Simulation summary

compound; space group; system; functional; remark; d(Zr–N) of the most stretched bond at tensile strain ε = 37.5% [Å]; d(Zr–N) of the most stretched bond at tensile strain ε = 40% [Å]; d(Zr–N) of the most stretched bond at tensile strain ε = 42.5% [Å]; d(Zr–N) of the most stretched bond at tensile strain ε = 45% [Å]; d(Zr–N) of the most stretched bond at tensile strain ε = 47.5% [Å]
cubic ZrN; Fm-3m; [111] tensile test at a constant confining pressure of 8 GPa, other stresses relaxed, stress and strain measured from the hydrostatically compressed state; r2SCAN; past the first instability in r2SCAN; 2.520; 2.542; 2.562; 2.583; 2.601